Computed values

| Crystal | Symmetry | Case | Method | Result |
|---|---|---|---|---|
| Hf3SnO8 | Pmm2 | +2% uniaxial strain along [100], other dimensions held | PET-OMAD-S (machine-learned potential) | energy relative to the unstrained cell 4.654 meV/atom; uniaxial stress, positive in tension 6.631 GPa |
| tetragonal K$_2$TaNbO$_6$ | P4/mmm | +4.5% shear strain between [110] and [001] | DFT (PBEsol) | energy relative to the unstrained cell 7.749 meV/atom; shear stress 4.359 GPa |